compound, system, method, remark, result
"a-SiCN:H (21 at.% H, Si46N32C26H28)", "reaction Si-C + NH3 → Si-NH2 + H-C of one molecule with one Si-C bond, for cleavage of one typical Si–C bond of length 1.91 Å, Si center bound to 2 N and 2 C, departing C bound to 4 Si, angles at C of 98°, 118° and 137° to the bond", r²SCAN+rVV10, this method missed its lab check on reaction energies; the glass is a bond-switching model; other bonds change too; this glass's gap and easiest reactions may be those of defects, "ΔrE relative to the infinitely separated molecule and glass, negative if exoergic 0.82 eV"
SiI3N(C(CH3)(NCH3))(CH3)* → SiI2N(C(CH3)(NCH3))(CH3)* + I* on the Ni-terminated δ-Ni2Si(100) surface (b < a < c), -, harmonic transition-state theory on RPBE//rev-vdW-DF2, "a lower, chelated state may have been missed", log10 of the forward rate coefficient in s⁻¹ at 200 °C 10.1; log10 of the forward rate coefficient in s⁻¹ at 300 °C 10.5; log10 of the forward rate coefficient in s⁻¹ at 400 °C 10.9
Ru(0001) with 4.0 Cl/nm² on the terrace, "etch step *RuO + *Cl → RuOCl(g) (the Ru is an adatom, and takes Cl from the terrace), in-plane supercell area: 1.01 nm2", RPBE//r²SCAN+rVV10, not checked against measurements; a higher saddle may lie on the way; a structure isn't fully relaxed; the open-shell product is less sure, "overall barrier height with desorption, max(Ej − Ei) for state j after state i 3.78 eV"
Cu(acac)2 adsorbed on Al-terminated θ-CuAl2(001) precovered with 2.7 CH3CH(CH2)CH3 per nm², "1.83 nm² cell, acac: acetylacetonate", rev-vdW-DF2, the surface itself rearranges; it may split as it lands; the search may have missed a lower arrangement of the layer, shortest bond between an Cu atom of the adsorbate and an Cu atom of the surface 2.40 Å; minimum adsorbate–surface Cu–Al distance 2.45 Å; minimum adsorbate–surface C–Al distance 2.11 Å; minimum adsorbate–surface O–Al distance 1.79 Å; longest C-C bond length in the adsorbate 1.54 Å; longest C-O bond length in the adsorbate 1.50 Å
electron-induced dipolar dissociation of gaseous GaF2Cl into F⁻ and GaFCl⁺, -, PBE0-D3(BJ)//ωB97X-D3(BJ), not checked against measurements, thermochemical threshold at 0 K 10.43 eV
otherwise clean GaAs(001)-β2(2×4), "reaction AsH2* + H* → AsH* + H2(g) (elimination from an adsorbed fragment; the group's H leaves with the other site's H) at a threefold atom at the trench's edge and the dimer atom that it bears (Ga-AsH2 and As-H), 2.55 nm² cell", transition-state theory on rev-vdW-DF2//r²SCAN+rVV10, not checked against measurements, log10 of the rate constant in s⁻¹ at 400 °C 2.3; log10 of the rate constant in s⁻¹ at 550 °C 4.5; log10 of the rate constant in s⁻¹ at 700 °C 6.0
"aqueous conversion of [BiCl4(H2O)2]⁻ (octahedral, singlet) to [BiCl4(H2O)3]⁻ (pentagonal bipyramidal, singlet)", water in the balanced reaction taken as liquid, ωB97M-V/SMD//B3LYP-D4 with 12 explicit outer waters and a learned potential's vibrations, not checked against measurements; unsure by about 10 kJ/mol, standard-state Gibbs free energy change (25 °C) 21.0 kJ mol⁻¹
gas-phase reaction SnEt4 + H2S → SnEt3(SH) + C2H6, -, r²SCAN-D4//PBE0-D3(BJ), not checked against measurements; the barrier from the reactants' complex may be much higher, one-step barrier height in enthalpy at 298 K with respect to the free reactants 110.3 kJ mol⁻¹